Relaxed structures from a DFT study of As on Ge's site in Ge4SeS3 (P-1)

They can include metastable forms and reference structures, such as a clean host or a free molecule. Learned potentials proposed many of the starting structures, and made any amorphous part.

A periodic cell (AsGe31S24Se8, charge +1), relaxed in r2SCAN+rVV10 with forces of up to 0.13 eV/Å left:
64
Lattice="2.3529 -11.3034 -0.0003 -11.5463 -0.0593 -0.0006 -3.515 2.8268 -10.6645" pbc="T T T"
Ge -4.573 -4.554 -9.475
Ge -2.314 -1.716 -9.505
Ge -1.079 -7.463 -9.418
Ge -6.831 -7.432 -9.414
Ge -10.242 -4.634 -9.352
Ge -8.023 -1.759 -9.443
Ge -5.715 1.027 -9.38
Ge -11.455 0.994 -9.347
S -9.201 -7.889 -9.068
S -3.443 -7.855 -9.081
S -12.696 -5.042 -9.098
S -6.919 -5.006 -9.05
S -10.395 -2.232 -9.087
S -4.669 -2.158 -9.082
S -8.101 0.654 -9.07
S -13.86 0.614 -9.045
S -3.923 -5.007 -7.053
S -9.767 -5.043 -6.994
Se -1.753 -2.153 -6.96
S -10.927 0.586 -6.988
S -5.191 0.669 -7.003
Se -6.319 -7.789 -6.92
Se -0.566 -7.761 -6.92
As -1.687 -4.58 -6.893
Se -7.555 -2.133 -6.937
Ge -9.588 -7.454 -6.706
Ge -3.797 -7.474 -6.706
Ge -7.404 -4.647 -6.672
Ge -10.722 -1.813 -6.711
Ge -5.054 -1.728 -6.686
Ge -8.548 0.976 -6.686
Ge -2.825 1.021 -6.681
Ge -9.907 -9.55 -3.961
Ge -4.149 -9.513 -3.96
Ge -7.691 -6.787 -3.949
Ge -1.928 -6.754 -3.924
Ge -11.088 -3.881 -3.938
Ge -5.323 -3.856 -3.941
Ge -8.867 -1.128 -3.949
Ge -3.103 -1.1 -3.926
S -7.535 -9.191 -3.664
S -1.771 -9.153 -3.664
Se -10.962 -6.414 -3.75
Se -5.181 -6.38 -3.735
S -8.718 -3.534 -3.662
S -2.948 -3.502 -3.65
Se -12.135 -0.772 -3.729
Se -6.357 -0.732 -3.738
S -4.615 -9.177 -1.592
S 1.156 -9.143 -1.587
S -8.087 -6.353 -1.58
S -2.313 -6.32 -1.555
S -5.802 -3.523 -1.577
S -0.017 -3.49 -1.565
S -9.245 -0.701 -1.582
S -3.486 -0.665 -1.565
Ge -7.006 -9.583 -1.312
Ge -1.239 -9.548 -1.313
Ge -10.465 -6.782 -1.294
Ge -4.695 -6.764 -1.251
Ge -8.192 -3.929 -1.307
Ge -2.422 -3.889 -1.294
Ge -11.618 -1.127 -1.253
Ge -5.868 -1.101 -1.242

A periodic cell (AsGe31S24Se8, charge -1), relaxed in r2SCAN+rVV10 with forces of up to 0.12 eV/Å left:
64
Lattice="2.3529 -11.3034 -0.0003 -11.5463 -0.0593 -0.0006 -3.515 2.8268 -10.6645" pbc="T T T"
Ge -6.842 -7.459 -9.46
Ge -1.098 -7.383 -9.364
Ge -10.113 -4.774 -9.396
Ge -8.036 -1.805 -9.37
Ge -2.322 -1.752 -9.378
Ge -4.478 -4.613 -9.302
Ge -11.445 0.923 -9.308
Ge -5.735 1.087 -9.324
S -9.219 -7.941 -9.173
S -6.897 -5.025 -9.184
S -3.469 -7.772 -9.064
S -10.387 -2.374 -9.069
S -4.693 -2.145 -9.094
S -13.889 0.595 -9.072
S -8.125 0.622 -9.063
S -12.53 -4.999 -8.987
S -9.529 -5.253 -7.091
Se -6.376 -7.824 -6.965
S -4.198 -4.906 -7.004
S -10.999 0.63 -7.014
S -5.212 0.693 -6.991
Se -0.542 -7.761 -6.925
Se -7.537 -2.23 -6.917
Ge -9.487 -7.618 -6.794
Ge -7.135 -4.786 -6.778
Se -1.915 -2.044 -6.843
Ge -3.883 -7.207 -6.708
As -12.448 -4.338 -6.742
Ge -10.89 -2.267 -6.697
Ge -5.05 -1.732 -6.72
Ge -8.69 0.944 -6.705
Ge -2.825 1.03 -6.715
Ge -9.94 -9.543 -3.986
Ge -4.175 -9.491 -4.002
Ge -7.715 -6.775 -3.991
Ge -1.967 -6.71 -4
Ge -5.36 -3.846 -3.985
Ge -8.95 -1.104 -3.985
Ge -11.156 -3.893 -3.9
Ge -3.152 -1.072 -3.944
Se -10.986 -6.405 -3.768
Se -5.204 -6.371 -3.753
S -7.565 -9.176 -3.672
S -1.8 -9.115 -3.671
S -8.797 -3.517 -3.668
Se -12.178 -0.76 -3.707
Se -6.424 -0.716 -3.744
S -3.001 -3.466 -3.648
S -4.641 -9.167 -1.62
S 1.133 -9.123 -1.601
S -8.098 -6.351 -1.619
S -2.328 -6.288 -1.605
S -5.865 -3.515 -1.611
S -9.309 -0.687 -1.593
S -3.548 -0.628 -1.577
S -0.081 -3.465 -1.548
Ge -7.033 -9.566 -1.304
Ge -1.268 -9.502 -1.305
Ge -10.478 -6.767 -1.278
Ge -4.694 -6.75 -1.253
Ge -8.239 -3.931 -1.307
Ge -2.482 -3.879 -1.283
Ge -5.923 -1.089 -1.25
Ge -0.128 -1.037 -1.214

A periodic cell (AsGe31S24Se8, charge +1), relaxed in r2SCAN+rVV10 with forces of up to 0.13 eV/Å left:
64
Lattice="2.3529 -11.3034 -0.0003 -11.5463 -0.0593 -0.0006 -3.515 2.8268 -10.6645" pbc="T T T"
Ge -6.862 -7.403 -9.483
Ge -2.284 -1.741 -9.475
Ge -10.231 -4.673 -9.359
Ge -4.558 -4.578 -9.389
Ge -8.007 -1.798 -9.445
Ge -11.449 0.996 -9.38
Ge -5.656 0.995 -9.366
As -1.137 -7.347 -9.252
S -9.223 -7.881 -9.091
S -6.943 -4.995 -9.079
S -10.389 -2.262 -9.101
S -4.653 -2.16 -9.091
S -13.853 0.619 -9.09
S -8.049 0.636 -9.092
S -3.387 -7.8 -9.025
S -12.708 -5.105 -9.029
Se -6.35 -7.802 -6.977
S -9.756 -5.059 -7.001
S -4.045 -4.961 -6.993
Se -1.754 -2.115 -6.971
S -10.91 0.586 -7.029
S -5.151 0.64 -7.007
Se -0.571 -7.771 -6.893
Se -7.534 -2.141 -6.938
Ge -9.556 -7.449 -6.721
Ge -7.381 -4.66 -6.691
Ge -10.775 -1.817 -6.73
Ge -5.025 -1.768 -6.701
Ge -8.538 0.973 -6.721
Ge -2.778 0.957 -6.726
Ge -3.898 -7.339 -6.597
Ge -1.695 -4.601 -6.607
Ge -9.897 -9.56 -3.97
Ge -4.147 -9.52 -3.964
Ge -7.696 -6.787 -3.958
Ge -11.08 -3.897 -3.971
Ge -5.329 -3.853 -3.97
Ge -8.852 -1.136 -3.977
Ge -3.087 -1.083 -3.959
Ge -1.933 -6.72 -3.915
Se -5.182 -6.383 -3.754
Se -12.116 -0.78 -3.761
Se -6.341 -0.737 -3.753
S -7.525 -9.188 -3.678
S -1.775 -9.124 -3.675
Se -10.96 -6.423 -3.75
S -8.707 -3.541 -3.672
S -2.948 -3.486 -3.674
S -4.624 -9.171 -1.593
S 1.161 -9.155 -1.602
S -8.085 -6.366 -1.594
S -2.321 -6.304 -1.562
S -5.79 -3.523 -1.599
S -0.02 -3.491 -1.601
S -9.239 -0.713 -1.611
S -3.473 -0.654 -1.593
Ge -7.012 -9.595 -1.331
Ge -1.233 -9.541 -1.33
Ge -10.457 -6.799 -1.268
Ge -4.699 -6.753 -1.255
Ge -8.182 -3.937 -1.313
Ge -2.417 -3.874 -1.316
Ge -11.618 -1.136 -1.282
Ge -5.851 -1.103 -1.258

A periodic cell (AsGe31S24Se8, charge -1), relaxed in r2SCAN+rVV10:
64
Lattice="2.3529 -11.3034 -0.0003 -11.5463 -0.0593 -0.0006 -3.515 2.8268 -10.6645" pbc="T T T"
Ge -6.854 -7.421 -9.42
Ge -10.487 -4.581 -9.414
Ge -8.072 -1.654 -9.44
As -1.302 -8.145 -9.348
Ge -4.508 -4.623 -9.343
Ge -13.641 -2.007 -9.336
Ge -11.287 0.933 -9.284
Ge -5.265 1.174 -9.308
S -9.209 -7.903 -9.11
S -3.586 -7.732 -9.115
S -6.934 -4.998 -9.106
S -12.808 -4.84 -9.106
S -4.547 -2.195 -9.096
S -10.444 -2.146 -9.068
S -8.174 0.676 -9.091
S -13.634 0.471 -9
S -9.83 -5.018 -7.069
Se -0.603 -7.871 -6.981
S -4.037 -4.972 -6.982
Se -7.516 -2.105 -6.959
S -5.001 0.625 -6.976
Se -6.368 -7.775 -6.923
S -10.893 0.631 -6.913
Ge -9.641 -7.41 -6.792
Ge -1.61 -4.678 -6.783
Ge -7.452 -4.635 -6.766
Se -1.754 -2.12 -6.821
Ge -4.973 -1.79 -6.754
Ge -8.497 0.982 -6.766
Ge -3.878 -7.365 -6.718
Ge -10.766 -1.785 -6.683
Ge -2.604 0.895 -6.661
Ge -9.923 -9.489 -3.974
Ge -4.17 -9.485 -3.951
Ge -7.708 -6.75 -3.967
Ge -11.093 -3.867 -4
Ge -5.335 -3.837 -3.976
Ge -8.829 -1.104 -3.997
Ge -3.123 -1.053 -3.96
Ge -1.977 -6.68 -3.932
Se -10.997 -6.386 -3.756
Se -12.144 -0.72 -3.773
S -1.805 -9.085 -3.662
Se -5.2 -6.365 -3.733
S -8.715 -3.505 -3.67
S -2.97 -3.456 -3.658
Se -6.337 -0.706 -3.722
S -7.553 -9.138 -3.644
S -4.654 -9.145 -1.577
S 1.133 -9.101 -1.611
S -8.1 -6.313 -1.593
S -2.335 -6.261 -1.564
S -5.798 -3.5 -1.598
S -0.031 -3.445 -1.634
S -9.255 -0.685 -1.627
S -3.465 -0.623 -1.594
Ge -7.047 -9.559 -1.263
Ge -1.244 -9.497 -1.309
Ge -8.197 -3.887 -1.298
Ge -2.438 -3.828 -1.29
Ge -11.607 -1.111 -1.339
Ge -10.473 -6.757 -1.242
Ge -4.711 -6.722 -1.21
Ge -5.829 -1.076 -1.204

A periodic cell (AsGe31S24Se8, atomic moments summing to 0.6 μB), relaxed in r2SCAN+rVV10 with forces of up to 0.12 eV/Å left:
64
Lattice="2.3529 -11.3034 -0.0003 -11.5463 -0.0593 -0.0006 -3.515 2.8268 -10.6645" pbc="T T T"
Ge -2.285 -1.722 -9.467
Ge -6.734 -7.499 -9.381
Ge -10.218 -4.683 -9.35
Ge -4.497 -4.614 -9.367
Ge -8.021 -1.797 -9.432
Ge -11.44 0.964 -9.361
Ge -5.777 1.148 -9.386
As -12.376 -7.314 -9.335
S -9.149 -7.942 -9.073
S -3.727 -7.815 -9.103
S -12.623 -5.051 -9.062
S -6.866 -5.056 -9.077
S -10.382 -2.271 -9.093
S -4.637 -2.174 -9.102
S -13.864 0.639 -9.095
S -8.134 0.604 -9.071
Se -0.541 -7.759 -6.974
S -9.693 -5.098 -7.005
S -4.002 -5.013 -7.004
Se -1.751 -2.149 -6.978
S -10.946 0.549 -7.001
S -5.186 0.661 -7.04
Se -6.409 -7.818 -6.856
Se -7.518 -2.169 -6.942
Ge -3.869 -7.457 -6.776
Ge -9.505 -7.508 -6.735
Ge -7.328 -4.691 -6.706
Ge -10.783 -1.849 -6.728
Ge -5.017 -1.738 -6.736
Ge -8.58 0.952 -6.69
Ge -2.822 0.99 -6.74
Ge -1.667 -4.648 -6.635
Ge -9.901 -9.545 -3.972
Ge -4.142 -9.5 -3.978
Ge -7.678 -6.786 -3.956
Ge -11.081 -3.89 -3.969
Ge -5.324 -3.859 -3.968
Ge -8.856 -1.13 -3.967
Ge -3.091 -1.082 -3.978
Ge -1.926 -6.72 -3.937
Se -6.347 -0.729 -3.75
S -7.525 -9.186 -3.673
S -1.765 -9.121 -3.676
Se -10.953 -6.408 -3.744
Se -5.169 -6.38 -3.73
S -8.711 -3.534 -3.66
S -2.948 -3.48 -3.667
Se -12.126 -0.766 -3.745
S -4.594 -9.183 -1.599
S 1.175 -9.157 -1.598
S -8.075 -6.364 -1.586
S -2.302 -6.293 -1.574
S -5.786 -3.522 -1.594
S -0.019 -3.49 -1.589
S -9.237 -0.707 -1.598
S -3.481 -0.645 -1.611
Ge -6.981 -9.589 -1.309
Ge -1.22 -9.53 -1.309
Ge -10.442 -6.802 -1.26
Ge -8.172 -3.94 -1.303
Ge -2.415 -3.865 -1.294
Ge -11.622 -1.134 -1.256
Ge -5.851 -1.095 -1.256
Ge -4.668 -6.765 -1.241

A periodic cell (AsGe31S24Se8, charge +1), relaxed in r2SCAN+rVV10 with forces of up to 0.11 eV/Å left:
64
Lattice="2.3529 -11.3034 -0.0003 -11.5463 -0.0593 -0.0006 -3.515 2.8268 -10.6645" pbc="T T T"
Ge -6.854 -7.415 -9.392
Ge -1.079 -7.405 -9.38
Ge -10.3 -4.635 -9.36
Ge -8.035 -1.764 -9.419
Ge -2.255 -1.76 -9.412
Ge -11.455 1.011 -9.353
Ge -4.54 -4.606 -9.342
Ge -5.696 1.053 -9.345
S -9.229 -7.868 -9.092
S -3.461 -7.829 -9.092
S -12.694 -5.05 -9.069
S -6.935 -4.997 -9.055
S -10.412 -2.214 -9.085
S -4.635 -2.187 -9.092
S -13.853 0.602 -9.095
S -8.089 0.659 -9.076
S -9.777 -5.032 -7.002
S -4.005 -4.99 -7
S -10.934 0.616 -6.994
S -5.154 0.651 -7.002
Se -6.366 -7.795 -6.916
Se -0.573 -7.792 -6.903
Se -7.536 -2.136 -6.928
Se -1.749 -2.13 -6.921
Ge -9.606 -7.433 -6.723
Ge -3.857 -7.395 -6.725
Ge -7.403 -4.662 -6.688
Ge -1.627 -4.653 -6.705
Ge -10.777 -1.793 -6.714
Ge -5.025 -1.757 -6.723
Ge -8.558 0.985 -6.707
Ge -2.775 0.99 -6.733
Ge -9.889 -9.591 -4.072
Ge -3.038 -1.133 -4.063
Ge -4.183 -9.519 -3.958
Ge -11.079 -3.885 -3.987
Ge -5.337 -3.843 -3.956
Ge -8.865 -1.139 -3.98
Ge -7.721 -6.764 -3.942
Ge -1.922 -6.7 -3.936
S -1.758 -9.158 -3.671
Se -10.966 -6.415 -3.738
Se -5.209 -6.366 -3.722
S -8.71 -3.536 -3.667
Se -12.098 -0.791 -3.733
Se -6.357 -0.723 -3.737
S -7.563 -9.172 -3.634
S -2.953 -3.503 -3.635
S 1.092 -9.171 -1.654
S -4.616 -9.168 -1.599
S -8.112 -6.342 -1.568
S -2.307 -6.33 -1.57
S -5.805 -3.493 -1.583
S 0.007 -3.521 -1.601
S -9.224 -0.71 -1.594
S -3.474 -0.612 -1.63
As -1.161 -9.618 -1.478
Ge -6.997 -9.606 -1.274
Ge -8.204 -3.911 -1.295
Ge -2.38 -3.908 -1.274
Ge -10.493 -6.729 -1.243
Ge -4.695 -6.746 -1.238
Ge -11.59 -1.166 -1.217
Ge -5.923 -1.084 -1.242

A periodic cell (AsGe31S24Se8, charge -1), relaxed in r2SCAN+rVV10:
64
Lattice="2.3529 -11.3034 -0.0003 -11.5463 -0.0593 -0.0006 -3.515 2.8268 -10.6645" pbc="T T T"
Ge -8.024 -1.768 -9.453
Ge -1.078 -7.433 -9.42
Ge -4.502 -4.652 -9.373
Ge -2.228 -1.783 -9.441
Ge -11.431 1.006 -9.389
Ge -5.681 1.028 -9.35
Ge -6.858 -7.417 -9.324
Ge -10.268 -4.671 -9.348
S -3.446 -7.856 -9.056
S -10.39 -2.237 -9.077
S -4.604 -2.226 -9.085
S -13.822 0.581 -9.08
S -8.066 0.643 -9.052
S -9.212 -7.867 -9.033
S -12.661 -5.071 -9.043
S -6.914 -5.015 -9.021
S -9.76 -5.05 -6.976
S -3.96 -5.026 -7.003
S -10.919 0.586 -7.014
S -5.126 0.614 -7.002
Se -6.34 -7.81 -6.877
Se -0.573 -7.804 -6.903
Se -7.506 -2.142 -6.935
Se -1.727 -2.141 -6.921
Ge -9.62 -7.456 -6.659
Ge -3.815 -7.426 -6.688
Ge -7.387 -4.655 -6.659
Ge -1.599 -4.663 -6.671
Ge -10.761 -1.807 -6.697
Ge -4.99 -1.789 -6.712
Ge -8.551 0.955 -6.687
Ge -2.75 0.971 -6.713
Ge -4.341 -9.422 -3.999
Ge -7.684 -6.753 -3.981
Ge -3.022 -1.113 -3.952
Ge -9.926 -9.538 -3.873
Ge -1.902 -6.754 -3.865
Ge -11.047 -3.937 -3.885
Ge -5.338 -3.781 -3.877
Ge -8.872 -1.111 -3.894
Se -5.165 -6.322 -3.823
Se -12.066 -0.794 -3.766
S -7.521 -9.17 -3.749
Se -10.931 -6.475 -3.667
S -2.915 -3.502 -3.653
Se -6.374 -0.635 -3.744
S -1.919 -9.202 -3.615
S -8.682 -3.515 -3.603
S -4.807 -9.002 -1.66
S -8.003 -6.386 -1.593
S -5.744 -3.586 -1.558
S -3.312 -0.738 -1.553
S -9.277 -0.628 -1.558
S 1.396 -9.219 -1.545
S -2.347 -6.315 -1.548
S -0.008 -3.51 -1.548
As -1.867 -9.896 -1.407
Ge -7.214 -9.476 -1.36
Ge -4.8 -6.602 -1.323
Ge -8.058 -3.959 -1.257
Ge -2.407 -3.891 -1.301
Ge -11.646 -1.118 -1.256
Ge -5.772 -0.629 -1.271
Ge -10.357 -6.963 -1.19

A periodic cell (AsGe31S24Se8, atomic moments summing to 0.6 μB), relaxed in r2SCAN+rVV10:
64
Lattice="2.3529 -11.3034 -0.0003 -11.5463 -0.0593 -0.0006 -3.515 2.8268 -10.6645" pbc="T T T"
Ge -6.868 -7.425 -9.416
Ge -1.079 -7.425 -9.402
Ge -4.523 -4.625 -9.351
Ge -8.027 -1.772 -9.42
Ge -2.24 -1.776 -9.421
Ge -11.469 1.019 -9.356
Ge -10.276 -4.663 -9.335
Ge -5.702 1.047 -9.344
S -9.243 -7.868 -9.058
S -3.46 -7.838 -9.07
S -6.927 -5.006 -9.051
S -10.395 -2.23 -9.071
S -4.619 -2.204 -9.084
S -13.852 0.585 -9.068
S -8.088 0.648 -9.065
S -12.668 -5.067 -9.041
S -9.765 -5.051 -6.971
S -3.99 -5.007 -6.993
S -10.936 0.601 -7
S -5.154 0.633 -6.997
Se -6.362 -7.79 -6.913
Se -0.579 -7.8 -6.893
Se -7.522 -2.142 -6.924
Se -1.74 -2.143 -6.911
Ge -9.611 -7.459 -6.678
Ge -3.85 -7.413 -6.7
Ge -7.392 -4.669 -6.681
Ge -1.615 -4.664 -6.676
Ge -10.77 -1.8 -6.7
Ge -5.015 -1.767 -6.713
Ge -8.568 0.991 -6.69
Ge -2.775 0.983 -6.702
Ge -7.661 -6.755 -3.975
Ge -3.033 -1.114 -4.037
Ge -9.868 -9.537 -3.898
Ge -4.274 -9.473 -3.934
Ge -1.882 -6.739 -3.906
Ge -11.079 -3.941 -3.922
Ge -5.309 -3.818 -3.938
Ge -8.903 -1.114 -3.942
S -7.472 -9.167 -3.72
Se -10.923 -6.469 -3.675
Se -5.155 -6.337 -3.735
Se -12.102 -0.79 -3.74
Se -6.405 -0.693 -3.733
S -1.825 -9.181 -3.63
S -8.716 -3.517 -3.637
S -2.932 -3.484 -3.614
S -4.68 -9.13 -1.595
S -8.017 -6.336 -1.586
S -2.3 -6.333 -1.553
S -5.799 -3.479 -1.575
S 0.001 -3.515 -1.56
S -9.3 -0.655 -1.576
S -3.527 -0.613 -1.611
S 1.457 -9.207 -1.54
As -1.412 -9.643 -1.426
Ge -7.126 -9.518 -1.333
Ge -8.183 -3.928 -1.285
Ge -10.353 -6.905 -1.187
Ge -4.699 -6.733 -1.241
Ge -2.376 -3.912 -1.25
Ge -11.652 -1.133 -1.234
Ge -5.914 -1.059 -1.248

A periodic cell (AsGe31S24Se8, atomic moments summing to 0.5 μB), relaxed in r2SCAN+rVV10 with forces of up to 0.11 eV/Å left:
64
Lattice="2.3529 -11.3034 -0.0003 -11.5463 -0.0593 -0.0006 -3.515 2.8268 -10.6645" pbc="T T T"
Ge -4.565 -4.539 -9.453
Ge -12.528 -7.597 -9.381
Ge -6.801 -7.418 -9.404
Ge -8.07 -1.762 -9.397
Ge -2.272 -1.736 -9.398
Ge -11.446 1.024 -9.371
Ge -10.282 -4.615 -9.336
Ge -5.655 0.994 -9.326
S -9.178 -7.859 -9.089
S -3.373 -7.886 -9.083
S -12.695 -5.109 -9.068
S -10.458 -2.206 -9.058
S -4.679 -2.149 -9.103
S -13.859 0.641 -9.109
S -6.911 -4.997 -9.046
S -8.071 0.653 -9.05
S -9.774 -5.042 -6.994
S -3.932 -5.015 -7.043
S -10.942 0.638 -7.003
S -5.125 0.615 -6.974
Se -6.289 -7.777 -6.923
Se -0.511 -7.821 -6.917
As -1.651 -4.809 -6.851
Se -7.582 -2.121 -6.907
Se -1.885 -1.985 -6.9
Ge -9.569 -7.464 -6.719
Ge -3.749 -7.438 -6.73
Ge -7.413 -4.633 -6.669
Ge -10.892 -1.771 -6.689
Ge -5.035 -1.788 -6.711
Ge -2.702 0.878 -6.722
Ge -8.56 0.997 -6.687
Ge -9.924 -9.534 -3.976
Ge -4.153 -9.51 -3.964
Ge -7.706 -6.767 -3.955
Ge -1.946 -6.74 -3.953
Ge -11.118 -3.872 -3.963
Ge -8.887 -1.115 -3.953
Ge -3.109 -1.091 -3.958
Ge -5.334 -3.854 -3.943
Se -10.976 -6.408 -3.761
S -7.545 -9.168 -3.668
S -1.778 -9.138 -3.667
Se -5.197 -6.377 -3.736
S -8.741 -3.52 -3.657
S -2.956 -3.493 -3.652
Se -12.143 -0.757 -3.732
Se -6.377 -0.73 -3.728
S -4.627 -9.161 -1.595
S 1.143 -9.125 -1.609
S -8.113 -6.336 -1.579
S -2.329 -6.313 -1.567
S -5.822 -3.507 -1.575
S -0.04 -3.482 -1.592
S -9.27 -0.682 -1.582
S -3.494 -0.654 -1.59
Ge -7.02 -9.563 -1.308
Ge -1.242 -9.535 -1.321
Ge -10.492 -6.765 -1.278
Ge -8.216 -3.914 -1.291
Ge -2.436 -3.882 -1.294
Ge -4.706 -6.745 -1.242
Ge -11.643 -1.121 -1.239
Ge -5.869 -1.084 -1.236

A periodic cell (AsGe31S24Se8, charge -1), relaxed in r2SCAN+rVV10:
64
Lattice="2.3529 -11.3034 -0.0003 -11.5463 -0.0593 -0.0006 -3.515 2.8268 -10.6645" pbc="T T T"
Ge -12.534 -7.477 -9.523
Ge -6.737 -7.388 -9.427
Ge -4.626 -4.536 -9.351
Ge -13.745 -1.808 -9.42
Ge -7.996 -1.804 -9.384
Ge -5.56 0.941 -9.381
Ge -11.384 1.039 -9.398
Ge -10.456 -4.6 -9.28
S -3.306 -7.916 -9.171
S -4.636 -2.084 -9.2
S -13.787 0.642 -9.17
S -9.103 -7.838 -9.135
S -7.036 -4.978 -9.132
S -10.413 -2.19 -9.07
S -7.991 0.621 -9.111
S -12.904 -5.125 -8.951
S -5.062 0.64 -7.054
S -10.878 0.69 -7.05
Se -0.439 -7.856 -7.038
Se -6.121 -7.747 -6.98
S -9.843 -5.028 -7.004
S -4.409 -4.579 -6.989
Se -1.793 -2.048 -6.96
Se -7.47 -2.156 -6.921
Ge -3.388 -7.703 -6.809
Ge -9.521 -7.426 -6.779
As -2.259 -5.34 -6.777
Ge -7.436 -4.671 -6.753
Ge -4.853 -1.896 -6.78
Ge -2.669 0.859 -6.788
Ge -8.481 1.043 -6.758
Ge -10.887 -1.73 -6.707
Ge -9.888 -9.53 -4.029
Ge -4.117 -9.517 -4.049
Ge -7.685 -6.763 -4.015
Ge -11.128 -3.856 -4.03
Ge -5.33 -3.843 -3.987
Ge -8.844 -1.111 -4.017
Ge -3.071 -1.092 -4.045
Ge -1.933 -6.756 -3.944
Se -10.989 -6.398 -3.796
Se -5.185 -6.375 -3.78
Se -12.101 -0.747 -3.783
Se -6.335 -0.732 -3.764
S -7.513 -9.165 -3.732
S -1.74 -9.146 -3.715
S -8.742 -3.515 -3.694
S -2.949 -3.487 -3.694
S -4.592 -9.159 -1.675
S 1.174 -9.123 -1.655
S -3.457 -0.658 -1.656
S -8.115 -6.331 -1.626
S -2.334 -6.302 -1.599
S -5.804 -3.511 -1.622
S -0.032 -3.473 -1.648
S -9.234 -0.679 -1.636
Ge -6.982 -9.561 -1.368
Ge -1.221 -9.549 -1.361
Ge -10.484 -6.761 -1.304
Ge -4.719 -6.752 -1.286
Ge -8.203 -3.907 -1.333
Ge -2.427 -3.859 -1.334
Ge -11.605 -1.118 -1.28
Ge -5.827 -1.084 -1.272

A periodic cell (AsGe31S24Se8, charge -1), relaxed in r2SCAN+rVV10:
64
Lattice="2.3529 -11.3034 -0.0003 -11.5463 -0.0593 -0.0006 -3.515 2.8268 -10.6645" pbc="T T T"
Ge -12.467 -7.587 -9.419
Ge -6.761 -7.426 -9.379
Ge -8.066 -1.764 -9.365
Ge -2.253 -1.763 -9.375
Ge -11.446 1.023 -9.391
Ge -10.316 -4.638 -9.26
Ge -4.558 -4.549 -9.331
Ge -5.633 1.029 -9.288
S -9.15 -7.856 -9.141
S -3.303 -7.844 -9.066
S -6.938 -4.987 -9.074
S -4.678 -2.123 -9.116
S -13.851 0.624 -9.14
S -12.728 -5.169 -8.979
S -10.454 -2.22 -9.032
S -8.062 0.661 -9.046
Se -0.365 -7.914 -6.973
S -9.748 -5.081 -6.965
S -4.182 -4.843 -6.952
S -5.093 0.643 -6.966
S -10.965 0.656 -7.028
Se -6.329 -7.761 -6.934
Se -7.553 -2.131 -6.896
Se -1.871 -2.026 -6.92
Ge -9.434 -7.511 -6.756
As -1.874 -5.262 -6.774
Ge -3.492 -7.286 -6.724
Ge -7.377 -4.654 -6.703
Ge -10.953 -1.76 -6.676
Ge -4.998 -1.783 -6.727
Ge -2.645 0.808 -6.74
Ge -8.587 1.061 -6.697
Ge -9.924 -9.526 -3.996
Ge -4.166 -9.489 -4
Ge -7.717 -6.761 -3.977
Ge -11.146 -3.859 -3.999
Ge -5.353 -3.837 -3.957
Ge -8.886 -1.115 -3.975
Ge -3.105 -1.084 -3.987
Ge -1.963 -6.727 -3.903
Se -11.006 -6.397 -3.769
S -7.545 -9.163 -3.69
S -1.788 -9.116 -3.672
Se -5.214 -6.363 -3.733
S -8.758 -3.517 -3.658
Se -12.141 -0.749 -3.74
Se -6.377 -0.713 -3.726
S -2.974 -3.479 -3.65
S -4.634 -9.149 -1.621
S 1.148 -9.119 -1.628
S -8.137 -6.334 -1.594
S -2.356 -6.29 -1.555
S -5.834 -3.492 -1.581
S -0.058 -3.476 -1.61
S -9.272 -0.679 -1.595
S -3.49 -0.638 -1.608
Ge -7.027 -9.558 -1.322
Ge -1.241 -9.525 -1.319
Ge 1.039 -6.698 -1.278
Ge -8.227 -3.909 -1.296
Ge -2.447 -3.855 -1.291
Ge -4.739 -6.741 -1.239
Ge -11.644 -1.12 -1.237
Ge -5.864 -1.068 -1.235
